Calculated properties

[vdW-DF2] Cs2RbTlF4 (P2/m): elastic Debye temperature θ_D = 173.1 K
[DFT (PBEsol)] VTiHfSi6 (Cm): elastic Debye temperature θ_D = 582.2 K
[DFT (PBEsol)] Ir3PtGe2Si2 (Amm2): elastic Debye temperature θ_D = 310.3 K
[DFT (PBEsol)] IrCsSe2 (P-3m1): elastic Debye temperature θ_D = 235.4 K
[DFT (PBEsol)] AuPdZr2 (P4/mmm): elastic Debye temperature θ_D = 217.6 K
[DFT (PBEsol)] PbPt5 (Cmmm): elastic Debye temperature θ_D = 195.0 K
[DFT (PBEsol)] SnAl2MgO6 (R3): elastic Debye temperature θ_D = 728.6 K
[DFT (PBEsol)] Ca3MoO6 (C2/m): elastic Debye temperature θ_D = 517.4 K